crystal	space group	functional	remark	ΔEf [eV/atom]
orthorhombic W₂AlGe₃	Amm2	LDA	doubtful: it includes the strain energy of another functional's geometry	-0.08
orthorhombic Ni₂AgSn	Ama2	PET-OMat-S (machine-learned potential)	-	0.01
monoclinic W₃SeS₄Te	Cm	PET-OMat-S+D3(BJ) (machine-learned potential)	-	-0.73
orthorhombic MnCu₂Ge	Cmcm	PBEsol	-	0.00
tetragonal NaLiInGaS₄	I4̄	r2SCAN	-	-1.12
Ba2N2Cl	C2/c	vdW-DF-C09	doubtful: it includes the strain energy of another functional's geometry	-1.67
LaPt2Zn4	P42/mnm	TM	doubtful: it includes the strain energy of another functional's geometry	-0.61
triclinic MgBeGe₂P₃Sb	P1	r2SCAN+rVV10	-	-0.21